Task: estimate the harmonic transition-state theory on RPBE//rev-vdW-DF2 result for the reaction Mo((CH3)3CN)2(N(CH3)2)2* → Mo((CH3)3CN)2(CH3NCH2)(N(CH3)2)* + H* on Mo(110) precovered with 3.4 C2H5 per nm² (1.75 nm² surface supercell) (remark: the layer rearranges into a higher form than its reference, and a lower one may exist; may be too fast, as any rise to the separated fragments isn't counted; the reactant is unbound in this method, so this means little).
Answer: log₁₀ of the forward rate constant kf (s⁻¹) at 200 °C 8.3, log₁₀ of the forward rate constant kf (s⁻¹) at 300 °C 9.2 and log₁₀ of the forward rate constant kf (s⁻¹) at 400 °C 9.8

Q: What does harmonic transition-state theory on optB88-vdW//rev-vdW-DF2 give for the reaction Ru(EtCp)(dmpd)* + O* → Ru(cyclo[C(CH2CH2)CHCHCHCH])(dmpd)* + OH* on Ru(10-11) (dmpd: 2,4-dimethylpentadienyl) (remark: the same calculation in rev-vdW-DF2 missed its lab check on barriers)?
A: The base-10 logarithm of the per-site forward rate constant in s⁻¹ at 200 °C and unit coverages is -3.2, the base-10 logarithm of the per-site forward rate constant in s⁻¹ at 300 °C and unit coverages is -0.5, the base-10 logarithm of the per-site forward rate constant in s⁻¹ at 400 °C and unit coverages is 1.3 and the log10 kb (s⁻¹ per site, unit coverages) at 300 °C is -23.6.

Q: What does harmonic transition-state theory on optB88-vdW//rev-vdW-DF2 give for CH3CH(CH3)OH* → CH3CH(CH3)O* + H* on Rh(111) (remark: the same calculation in rev-vdW-DF2 missed its lab check on barriers)?
A: The log₁₀ of the forward rate constant kf (s⁻¹) at 200 °C is 6.2, the log₁₀ of the forward rate constant kf (s⁻¹) at 300 °C is 7.3, the log₁₀ of the forward rate constant kf (s⁻¹) at 400 °C is 8.1, the log10 kb (s⁻¹ per site, unit coverages) at 300 °C is 4.6 and the log10 of the reaction probability per incident gas molecule at 300 °C is -1.8.

Task: estimate the harmonic transition-state theory on optB88-vdW//rev-vdW-DF2 result for the reaction Me-amd* → CH3CNCH3* + CH3N* on Si-terminated IrSi(011) (axes b < a < c) (Me-amd: N,N'-dimethylacetamidinate) (remark: the same calculation in rev-vdW-DF2 missed its lab check on barriers).
Answer: log₁₀ of the forward rate constant kf (s⁻¹) at 200 °C 2.0, log₁₀ of the forward rate constant kf (s⁻¹) at 300 °C 3.9, log₁₀ of the forward rate constant kf (s⁻¹) at 400 °C 5.2 and log10 kb (s⁻¹ per site, unit coverages) at 300 °C 8.6

Task: estimate the harmonic transition-state theory on RPBE//rev-vdW-DF2 result for the reaction Ir(acac)* + H* → Ir* + Hacac* on Ir(211) (Hacac: acetylacetone (enol), acac: acetylacetonate) (remark: a much lower path may exist; DFT didn't follow the whole path).
Answer: base-10 logarithm of the per-site forward rate constant in s⁻¹ at 200 °C and unit coverages -0.7, base-10 logarithm of the per-site forward rate constant in s⁻¹ at 300 °C and unit coverages 1.8, base-10 logarithm of the per-site forward rate constant in s⁻¹ at 400 °C and unit coverages 3.5 and log10 kb (s⁻¹ per site, unit coverages) at 300 °C 7.1